DFT results

hybrid DFT (HSE06) run on HfPdGa [P-6m2] finished: lowest zone-center optical phonon frequency (negative if imaginary) = 94.48 cm-1
r²SCAN+D3(BJ) run on Ca3Sb2S4Te2 [R-3m] finished: lowest zone-center optical phonon frequency (negative if imaginary) = 25.06 cm-1
DFT (r2SCAN) run on Al3InAsSb3 [R3m] finished: lowest zone-center optical phonon frequency (negative if imaginary) = 35.29 cm-1, average κ_L at room temperature = 14.72 W/m·K, lattice thermal conductivity perpendicular to the c axis at room temperature = 17.85 W/m·K, κ_l,avg (300 K, no isotope scattering) = 14.89 W/m·K
DFT (r2SCAN) run on InPd2Mg [Fm-3m] finished: lowest zone-center optical phonon frequency (negative if imaginary) = 107.0 cm-1
hybrid DFT (HSE06) run on SnPtBaGe2 [I4mm] finished: lowest zone-center optical phonon frequency (negative if imaginary) = 76.98 cm-1
DFT (r2SCAN) run on CoAg4 [I4/m] (remark: doubtful: the result may have an error that comes from the set-up or the analysis) finished: lowest zone-center optical phonon frequency (negative if imaginary) = -33.06 cm-1
DFT (r2SCAN) run on In2GeTe [I-42d], -1.6% biaxial strain in the (001) plane finished: lowest zone-center optical phonon frequency (negative if imaginary) = 39.77 cm-1
hybrid DFT (HSE06) run on HfScTa4 [F-43m] finished: lowest zone-center optical phonon frequency (negative if imaginary) = -98.58 cm-1
PET-OMAD-S (machine-learned potential) run on Cd4ZnTe5 [I-4m2] finished: lowest zone-center optical phonon frequency (negative if imaginary) = 30.63 cm-1, average κ_L at room temperature = 4.408 W/m·K, lattice thermal conductivity perpendicular to the c axis at room temperature = 4.813 W/m·K, κ_l,avg (300 K, no isotope scattering) = 4.472 W/m·K
DFT (PBEsol) run on SrBaAs2 [P-6m2] finished: lowest zone-center optical phonon frequency (negative if imaginary) = 94.36 cm-1
DFT (PBEsol) run on Al3ZnCa3Ge2 [P-62m] finished: lowest zone-center optical phonon frequency (negative if imaginary) = 113.3 cm-1, e-ph resistivity at room temperature (I ∥ ab) = 43.72 μΩ·cm, c-axis resistivity due to electron-phonon scattering at room temperature = 41.34 μΩ·cm, electron-phonon interaction constant lambda = 0.456, electronic mean free path ℓ at room temperature = 6.199 nm
optPBE-vdW run on Ba2N [P4/nmm] finished: lowest zone-center optical phonon frequency (negative if imaginary) = 31.18 cm-1